Crystal	Space group	Functional	Remark	Result
YbBa<sub>2</sub>SbO<sub>6</sub>	#225	r2SCAN meta-GGA	-	net spin moment 0.10 μB per atom
Ta<sub>3</sub>TiSe<sub>6</sub>	#182	r2SCAN meta-GGA	-	slope of ln(magnetic moment) vs. ln(volume) 1.65; bulk modulus B 83.7 GPa
zirconium titanate	#12	r²SCAN + spin-orbit coupling	-	valence-band spin splitting Δ<sub>v</sub> 0.00 meV; k-linear spin-splitting coefficient of the valence band 0.00 eV Å; conduction band spin-splitting energy 0.00 meV; spin-splitting parameter α of the conduction band 0.00 eV Å
Pt<sub>3</sub>Ni<sub>5</sub>Fe<sub>4</sub>	#2	r2SCAN meta-GGA	-	DOS at E<sub>F</sub> 0.73 per eV per atom
Rh<sub>10</sub>GeAs<sub>4</sub>	#166	r2SCAN meta-GGA	-	⟨V<sub>Bader</sub>⟩(Rh) 16.6 Å^3; ⟨V<sub>Bader</sub>⟩(Ge) 12.0 Å^3; ⟨V<sub>Bader</sub>⟩(As) 13.2 Å^3
ZnSb<sub>2</sub>O<sub>9</sub>P<sub>2</sub>	#19	r2SCAN meta-GGA	-	effective mass of electrons 6.20 m₀
defect chalcopyrite cadmium aluminum selenide	-	r²SCAN+rVV10	-	Pugh's ratio B/G 1.91; longitudinal wave velocity 3.94 km s⁻¹; transverse acoustic velocity 2.18 km s⁻¹; mean sound velocity v<sub>m</sub> 2.43 km s⁻¹; Debye characteristic temperature 246 K; minimal lattice thermal conductivity (k<sub>min</sub>) 0.53 W/(m K)
CoGa2TeO6	C2/c	r²SCAN+U	-	absolute value of the spin moment μ<sub>S</sub> at the Co site (SOC included) 2.59 μB
Co<sub>3</sub>Ni<sub>3</sub>Te<sub>8</sub>	#166	r2SCAN meta-GGA	-	Im ε<sub>inter</sub> at ħω = 0.5 eV 45; Im ε<sub>inter</sub> at ħω = 0.75 eV 47; Im ε<sub>inter</sub> at ħω = 1 eV 29; Im ε<sub>inter</sub> at ħω = 1.25 eV 22; Im ε<sub>inter</sub> at ħω = 1.5 eV 23; Im ε<sub>inter</sub> at ħω = 2 eV 19
Zn<sub>2</sub>Cu<sub>6</sub>Ca<sub>3</sub>	#229	r2SCAN meta-GGA	-	average QTAIM charge of Ca 1.29 e; average QTAIM charge of Cu -0.47 e; average QTAIM charge of Zn -0.39 e
FeY<sub>2</sub>	#139	r²SCAN+rVV10	-	optical reflectivity R at 450 nm 44 %; optical reflectivity R at 550 nm 53 %; optical reflectivity R at 633 nm 54 %; optical reflectivity R at 650 nm 54 %
InYbBr<sub>4</sub>	#10	HSE06 hybrid DFT	-	calculated energy gap 0.00 eV
ScPrS<sub>3</sub>	#62	r2SCAN meta-GGA	-	hole effective mass along [010] 0.34 m₀; effective mass of holes in the c direction 1.3 m₀; effective hole mass parallel to a 1.5 m₀
Sn<sub>2</sub>LaBa<sub>3</sub>O<sub>9</sub>	#164	r2SCAN meta-GGA	-	net spin moment 0.07 μB per atom
NaLa(SeO4)2	P-1	HSE06 hybrid DFT	-	calculated energy gap 5.86 eV
AgNp4O12	P-1	HSE06 hybrid DFT	-	calculated energy gap 2.48 eV
C<sub>10</sub>H<sub>8</sub>N<sub>2</sub>O<sub>2</sub>	#15	r²SCAN+rVV10	-	formation energy from the elements -0.01 eV atom⁻¹
La2Co12Si7	P-6	r2SCAN meta-GGA	-	number of 3p electrons per silicon atom in filled states 3.0; occupied Si 3p band centre relative to E<sub>F</sub> -3.92 eV
C10H12AgN3O6	P-1	r²SCAN+rVV10 shifted to the HSE06 gap	-	zero-frequency electronic refractive index 1.77; high-frequency relative permittivity 3.12; refractive index n (λ = 589 nm) 1.81; long-wavelength Δn 0.305; birefringence at 589 nm 0.335; reciprocal dispersive power 23
LaZnSbO	R-3m	r2SCAN meta-GGA	-	formation energy from the elements -1.87 eV atom⁻¹
Nb<sub>3</sub>Ta<sub>2</sub>B<sub>6</sub>	#65	r2SCAN meta-GGA	-	closest B–B contact distance 1.81 Å; nearest-neighbour bond length d(Ta–B) 2.37 Å; nearest-neighbour bond length d(Nb–B) 2.40 Å
La<sub>8</sub>As<sub>4</sub>PSe<sub>3</sub>	#166	r²SCAN+rVV10	metallic, and in good metals electrons carry most of the heat	Pugh's ratio B/G 1.71; longitudinal wave velocity 4.67 km s⁻¹; transverse acoustic velocity 2.68 km s⁻¹; mean sound velocity v<sub>m</sub> 2.97 km s⁻¹; Debye characteristic temperature 289 K; minimal lattice thermal conductivity (k<sub>min</sub>) 0.60 W/(m K)
Sn<sub>3</sub>FeTi<sub>5</sub>	#57	r2SCAN meta-GGA	-	volume 17.9 A^3/atom
MgCaBa	#129	r2SCAN meta-GGA	-	400–700 nm absorption cross section per volume of a sphere in water in the small-particle limit 63 μm²/μm³; 700–1350 nm absorption cross section per volume of a sphere in water in the small-particle limit 7.3 μm²/μm³